{"compound": "YbNi4P2", "space_group": "P42/mnm", "method": "DFT-r2SCAN", "5d orbital population per Yb atom (occupied states)": 2.4, "4f orbital population per Yb atom (occupied states)": 13.6, "normalized first moment of the occupied Yb 4f projected density of states about EF [eV]": -0.40, "3d orbital population per Ni atom (occupied states)": 8.8, "normalized first moment of the occupied Ni 3d projected density of states about EF [eV]": -2.20, "3p orbital population per P atom (occupied states)": 3.8}
{"compound": "GdCuGa3", "space_group": "I4mm", "method": "DFT-r2SCAN", "4s orbital population per Ga atom (occupied states)": 1.1, "normalized first moment of the occupied Ga 4s projected density of states about EF [eV]": -6.74, "4p orbital population per Ga atom (occupied states)": 2.2, "normalized first moment of the occupied Ga 4p projected density of states about EF [eV]": -3.51}
{"compound": "YCoRu", "space_group": "Imma", "method": "DFT-r2SCAN", "4d orbital population per Y atom (occupied states)": 2.2, "normalized first moment of the occupied Y 4d projected density of states about EF [eV]": -2.37, "3d orbital population per Co atom (occupied states)": 7.7, "normalized first moment of the occupied Co 3d projected density of states about EF [eV]": -2.37, "4d orbital population per Ru atom (occupied states)": 7.4, "normalized first moment of the occupied Ru 4d projected density of states about EF [eV]": -2.55}
{"compound": "C10H16O5", "space_group": "P-1", "method": "r2SCAN+rVV10", "2p orbital population per C atom (occupied states)": 2.7, "barycentre of the filled part of the C 2p band referenced to the valence band edge Ev [eV]": -4.47, "1s orbital population per H atom (occupied states)": 0.7, "barycentre of the filled part of the H 1s band referenced to the valence band edge Ev [eV]": -4.83, "2p orbital population per O atom (occupied states)": 4.6, "barycentre of the filled part of the O 2p band referenced to the valence band edge Ev [eV]": -3.96}